Computed values

crystal	system	method	remark	result
O at the Σ5 (310)[001] symmetric tilt grain boundary in bcc W	interstitial, 1.26 solute atoms per nm²	PBEsol + Landauer transport	the same calculation in r2SCAN missed its lab check on pure metals' clean boundaries; may not be converged	added area-specific resistance vs. the undoped boundary 0.21 fΩ m²; areal resistance 1.23 fΩ m²; electron reflection coefficient R (mean) 54.0 %; G/A (Landauer) 0.4377 ×10¹⁵ S/m²
reactant-side complex (gas-phase ligand exchange, RhCl3 + GeH4 → RhHCl2 + GeH3Cl)	S = 0	ωB97X-D3(BJ)	a ground state's spin is unsure	entropy change from the isolated reactants at 298 K and 1 bar -149.7 J/(mol K)